RbPdAlF6 [Pnma]; r²SCAN; average Rb vibrational frequency ωav: 61 cm⁻¹; average Pd vibrational frequency ωav: 161 cm⁻¹; average Al vibrational frequency ωav: 464 cm⁻¹; average F vibrational frequency ωav: 308 cm⁻¹
Li2CoCl4 [P2/m]; r2SCAN+U; average Li vibrational frequency ωav: 235 cm⁻¹; average Co vibrational frequency ωav: 157 cm⁻¹; average Cl vibrational frequency ωav: 169 cm⁻¹
MnAl2AsO8 [Cmmm]; r2SCAN+U; arithmetic mean of the phonon frequencies: 454 cm⁻¹; Debye temperature from the first moment of the phonon density of states: 871 K; maximum phonon gap: 0 cm⁻¹; vibrational zero-point energy: 84.4 meV per atom; gravimetric heat capacity at constant volume (298 K): 0.648 J/(g K)
BaCu2Si2O7 [Pnma]; r²SCAN; average Ba vibrational frequency ωav: 89 cm⁻¹; average Cu vibrational frequency ωav: 218 cm⁻¹; average Si vibrational frequency ωav: 576 cm⁻¹; average O vibrational frequency ωav: 491 cm⁻¹
KNaNbOF5 [Pna21]; r²SCAN; average K vibrational frequency ωav: 124 cm⁻¹; average Na vibrational frequency ωav: 207 cm⁻¹; average Nb vibrational frequency ωav: 264 cm⁻¹; average O vibrational frequency ωav: 420 cm⁻¹; average F vibrational frequency ωav: 282 cm⁻¹
full-Heusler Ru2TiGe; r²SCAN; average Ru vibrational frequency ωav: 193 cm⁻¹; average Ti vibrational frequency ωav: 259 cm⁻¹; average Ge vibrational frequency ωav: 191 cm⁻¹
SmPS [Pnma]; r²SCAN; average Sm vibrational frequency ωav: 116 cm⁻¹; average P vibrational frequency ωav: 268 cm⁻¹; average S vibrational frequency ωav: 248 cm⁻¹
Heusler Ni2ZrIn [Fm-3m]; r²SCAN; average Ni vibrational frequency ωav: 130 cm⁻¹; average Zr vibrational frequency ωav: 167 cm⁻¹; average In vibrational frequency ωav: 139 cm⁻¹
Zr5Ge3 [P63/mcm]; r²SCAN; average Zr vibrational frequency ωav: 167 cm⁻¹; average Ge vibrational frequency ωav: 179 cm⁻¹
MgIrF6 [R-3]; r²SCAN; average Mg vibrational frequency ωav: 325 cm⁻¹; average Ir vibrational frequency ωav: 196 cm⁻¹; average F vibrational frequency ωav: 317 cm⁻¹
verneite (Na2Ca3Al2F14); r²SCAN; average Na vibrational frequency ωav: 169 cm⁻¹; average Ca vibrational frequency ωav: 231 cm⁻¹; average Al vibrational frequency ωav: 470 cm⁻¹; average F vibrational frequency ωav: 307 cm⁻¹
SrCuScSe2S [Cmcm]; r²SCAN; average Sr vibrational frequency ωav: 104 cm⁻¹; average Cu vibrational frequency ωav: 123 cm⁻¹; average Sc vibrational frequency ωav: 189 cm⁻¹; average Se vibrational frequency ωav: 140 cm⁻¹; average S vibrational frequency ωav: 247 cm⁻¹